Calculations on the P–P complex (P_{C}–P_{Si}) in 4H-SiC (P6₃mc, hexagonal) with r²SCAN yield an E(d = 3.61 Å) − E(nearest pair) for q = +2 (lowest found) of 0.06 eV.
Calculations on Pm incorporated on the Na sublattice (Pm_{Na}) in monoclinic Na1 O4 P1 Zn1 (P2₁/c, monoclinic) with r2SCAN with HSE06 band edges (remark: further charges may be stable) yield a zero-phonon transition energy for hole capture by the q = 0 defect of 4.40 eV, a relaxation energy for hole capture in charge state 0 of 1.18 eV, an average phonon energy for hole capture in charge state 0 of 56 meV, a S (Huang–Rhys, lower bound) for h⁺ capture at q = 0 of 21.3, a classical barrier for nonradiative hole capture in charge state 0 of 2.19 eV and a photoluminescence peak energy for radiative recombination of a valence-band hole with the defect in charge state 0 of 3.22 eV.
Calculations on a Mg vacancy (V_{Mg}) in rhombohedral Mg2 P2 Se6 (R3̄, rhombohedral) (in the growth environment that most promotes this defect) with r2SCAN+rVV10 with HSE06 band edges (remark: further charges may be stable) yield a formation energy for E_F in the middle of the band gap of 0.35 eV.
Calculations on an O vacancy (V_{O}) in cubic Al3 O8 Pb2 Sm1 (Pn3̄m, cubic) (Wyck. 8e, frac. coords [0.14, 0.14, 0.14]) with r2SCAN with HSE06 band edges (remark: The perfect crystal gains by a distortion that a defect or a carrier set off in another calculation, so it is probably unstable at 0 K, and these numbers are for the undistorted form; 4f levels left out) yield a (+2/+1) thermodynamic transition level above the valence band edge of 1.93 eV, a (+2/+1) thermodynamic transition level below the conduction band edge of 2.14 eV, a (+1/0) thermodynamic transition level above the valence band edge of 2.34 eV, a (+1/0) thermodynamic transition level below the conduction band edge of 1.73 eV, a (0/-1) thermodynamic transition level above the valence band edge of 3.81 eV and a (0/-1) thermodynamic transition level below the conduction band edge of 0.27 eV.